DFT results

aq. HO2⁻ oxidation of SiH(GeH3)(OH)-GeH3 (Si-Ge bond, cluster model for SiGe), reactants plus 3 explicit H2O, etchant conc. 1 M, multistep oxidative route by ωB97M-V/C-PCM//B3LYP-D4 (remark: this method missed its lab check) => reactant-complex free energy at 25 °C, referenced to the free reactants -21.0 kJ mol⁻¹, activation free energy from the separated reactants to the first transition state (Si–O bond formation) at 25 °C 14.8 kJ mol⁻¹, Gibbs energy of the addition intermediate at 25 °C measured from the isolated reactants -19.0 kJ mol⁻¹, relative free energy ΔG of transition state 2 (H transfer accompanying Ge–O formation and rupture of Si–Ge and O–O) at 25 °C with the separated reactants taken as zero 2.7 kJ mol⁻¹, product-complex free energy at 25 °C, referenced to the free reactants -462.6 kJ mol⁻¹
reaction H2* → 2 H* on Ru(0001) precovered with 0.6 cymene per nm², 1.59 nm² cell, cymene: p-cymene by harmonic transition-state theory on r2SCAN+rVV10//rev-vdW-DF2 (remark: the same calculation in rev-vdW-DF2 missed its lab check on clean surfaces' barriers) => log10(k_rev/s⁻¹) at 300 °C, per site at unit coverages 7.6, log10 of the reactive sticking coefficient at 300 °C, neglecting site blocking by the layer 0.0